Computed values

| Crystal | Symmetry | System | Theory | Remark | Result |
|---|---|---|---|---|---|
| Pb3CdS4 | Pmmm | +2% biaxial strain in the (001) plane, other dimensions held | DFT-r2SCAN | - | strain energy 8.046 meV per atom; average of the two in-plane principal stresses (tension taken as positive) 2.590 GPa |
| K₄CuAgP₂ | C2/m | +1% biaxial strain parallel to (100) | SevenNet-l3i5 (machine-learned potential) | - | strain energy 0.563 meV per atom; average of the two in-plane principal stresses (tension taken as positive) 0.314 GPa |
| ZrTi₂N₃ | P3̄m1 | -3% biaxial strain parallel to (101̄0) | PET-OMat-S (machine-learned potential) | - | strain energy 29.72 meV per atom; average of the two in-plane principal stresses (tension taken as positive) -15.94 GPa |
| AlGaMgO4 | R3m | -1.2% biaxial strain in the (11-20) plane | PET-MAD-S 1.6 (machine-learned potential) | - | strain energy 2.322 meV per atom; average of the two in-plane principal stresses (tension taken as positive) -2.977 GPa |
| rock-salt NaBr | Fm-3m | +1.2% biaxial strain in the (001) plane | PET-OMat-S+D3(BJ) (machine-learned potential) | - | strain energy 1.168 meV per atom; average of the two in-plane principal stresses (tension taken as positive) 0.579 GPa |
| CaGaGeH | P3m1 | +2% biaxial strain in the (0001) plane | PET-OMAD-S (machine-learned potential) | - | strain energy 6.049 meV per atom; average of the two in-plane principal stresses (tension taken as positive) 2.735 GPa |
| HfTi3Si4 | Pmmm | +1.5% biaxial strain in the (010) plane | SevenNet-l3i5 (machine-learned potential) | - | strain energy 2.584 meV per atom; average of the two in-plane principal stresses (tension taken as positive) 1.625 GPa |
| MoSSe | P6̄m2 | (0001)-plane biaxial strain: +3.6%, cell clamped out of plane | PET-OMAD-S+D3(BJ) (machine-learned potential) | - | strain energy 36.08 meV per atom; average of the two in-plane principal stresses (tension taken as positive) 8.614 GPa |
| InAl₂N₃ | P6₃mc | +2.25% [11̄00]/[0001] shear strain | DFT-PBE | - | strain energy 1.407 meV per atom; shear component of the stress tensor 1.609 GPa |
| Co10NiCu | P3m1 | -0.8% biaxial strain in the (0001) plane | MACE-MPA-0 (machine-learned potential) | - | strain energy 1.891 meV per atom; average of the two in-plane principal stresses (tension taken as positive) -3.545 GPa |
| MnHg₂Ga₂ | Fmmm | -2.4% biaxial strain parallel to (001) | MACE-MPA-0 (machine-learned potential) | not the ground state | strain energy 9.611 meV per atom; average of the two in-plane principal stresses (tension taken as positive) -3.125 GPa |
| Co₃NiSi₈ | Cmmm | uniaxial [010] strain of -1% | MACE-MPA-0 (machine-learned potential) | - | strain energy 0.444 meV per atom; tension-positive uniaxial stress -1.108 GPa |
| ordered GeSe₀.₅Te₀.₅ | Cm | +3.6% [100]/[010] shear strain | SevenNet-l3i5 (machine-learned potential) | doubtful: a label or description may not fit the structure that was computed | strain energy 0.803 meV per atom; shear component of the stress tensor 0.290 GPa |
| ScIn₃O₆ | R3 | uniaxial [112̄0] strain of +1% | DFT (LDA) | - | strain energy 0.703 meV per atom; tension-positive uniaxial stress 2.009 GPa |
| Ge₇C | P3m1 | +4.5% [0001]/[11̄00] shear strain | DFT-PBE | - | strain energy 5.676 meV per atom; shear component of the stress tensor 1.896 GPa |
| HfZr3O8 | Amm2 | -1% biaxial strain in the (010) plane | DFT-PBEsol | - | strain energy 2.427 meV per atom; average of the two in-plane principal stresses (tension taken as positive) -3.214 GPa |
| InP₃O₉ (indium metaphosphate) | Cc | -0.5% biaxial strain parallel to (001) | DFT-PBE | - | strain energy 0.380 meV per atom; average of the two in-plane principal stresses (tension taken as positive) -0.567 GPa |
| Nb₂CuAl | Pmmm | +0.5% biaxial strain parallel to (001) | PET-OMat-S (machine-learned potential) | - | strain energy 0.678 meV per atom; average of the two in-plane principal stresses (tension taken as positive) 1.163 GPa |
| OsSbSe | P2₁/c | +1.6% biaxial strain parallel to (001) | DFT-PBEsol | - | strain energy 10.11 meV per atom; average of the two in-plane principal stresses (tension taken as positive) 5.164 GPa |
| TiTa2NbC4 | Cmmm | +4.5% shear strain between [100] and [001] | PET-OMat-S (machine-learned potential) | - | strain energy 16.53 meV per atom; shear component of the stress tensor 10.74 GPa |
| RuSe₂ (ruthenium diselenide) | Pnnm | uniaxial [010] strain of -0.8% | DFT-PBEsol | - | strain energy 1.153 meV per atom; tension-positive uniaxial stress -2.482 GPa |
| CdSnS₃ | R32 | +1.5% [0001]/[112̄0] shear strain | DFT-PBEsol | - | strain energy 0.284 meV per atom; shear component of the stress tensor 0.274 GPa |
| ordered Ga₀.₅Al₀.₅N | P3m1 | (112̄0)-plane biaxial strain: +1.5%, cell clamped out of plane | PET-OMat-S (machine-learned potential) | - | strain energy 6.670 meV per atom; average of the two in-plane principal stresses (tension taken as positive) 6.219 GPa |
| siegenite (CoNi₂S₄) | - | (100)-plane biaxial strain: +2%, cell clamped out of plane | PET-MAD-S 1.6 (machine-learned potential) | - | strain energy 10.27 meV per atom; average of the two in-plane principal stresses (tension taken as positive) 5.388 GPa |
| AgCuS (copper silver sulfide) | Cmcm | (001)-plane biaxial strain: +3%, cell clamped out of plane | DFT-PBE | - | strain energy 14.24 meV per atom; average of the two in-plane principal stresses (tension taken as positive) 3.774 GPa |
| HfSnS3O | Cm | +3.6% uniaxial strain along [010], other dimensions held | PET-OMat-S (machine-learned potential) | - | strain energy 10.78 meV per atom; tension-positive uniaxial stress 4.298 GPa |
| InTaAs₂Cl₂ | Pm | -0.8% biaxial strain parallel to (001) | PBE+D3(BJ) | - | strain energy 0.699 meV per atom; average of the two in-plane principal stresses (tension taken as positive) -0.471 GPa |
| ZnTe (zinc telluride) | - | +1.5% biaxial strain parallel to (001) | SCAN | - | strain energy 2.536 meV per atom; average of the two in-plane principal stresses (tension taken as positive) 1.007 GPa |
| WMo₃SeTe₇ | - | two-dimensional crystal, biaxial in-plane strain ε = +0.5% | PET-OMat-S (machine-learned potential) | - | strain energy 0.484 meV per atom; avg. in-plane σ2D (tension > 0) 0.820 N/m |
| TiWO₅ | Pmn2₁ | +2.4% [100]/[001] shear strain | PET-OMat-S (machine-learned potential) | - | strain energy 0.485 meV per atom; shear component of the stress tensor 0.467 GPa |
| marcasite-type ruthenium diphosphide | - | +3% biaxial strain parallel to (100) | CHGNet 0.3.0 (machine-learned potential) | doubtful: it relaxed to a cell whose proportions differ from the given one's by over 8% | strain energy 3.234 meV per atom; average of the two in-plane principal stresses (tension taken as positive) 1.131 GPa |
| Nb₂WMoS₈ | Pmm2 | uniaxial [100] strain of +2% | PBE+D3(BJ) | - | strain energy 4.179 meV per atom; tension-positive uniaxial stress 3.676 GPa |